First-principles data

With AMSET without the carriers' screening of phonons (r2SCAN's bands fitted to HSE06's, with spin-orbit coupling), we obtain for Li3Zr3TiNi4In3Pb (Cm) (temperature: 300, bands: hse06, carriers: holes, doping: 19) a Seebeck coefficient calculated with AMSET at 300 K and a hole concentration of 10¹⁹ cm⁻³ of 380 uV/K, a p-type PF_max (AMSET, 300 K) of 41.0 μW/(cm K²), a peak thermoelectric power factor (PF) for holes along the most favorable axis calculated with AMSET at 300 K of 50.3 μW/(cm K²), a ratio of the maximum p-type power factor along the best axis to the worst-axis power factor at the same carrier concentration (AMSET, 300 K) of 1.6 and a dimensionless figure of merit at 300 K, optimized over hole concentration, for an assumed phonon thermal conductivity of 0.76.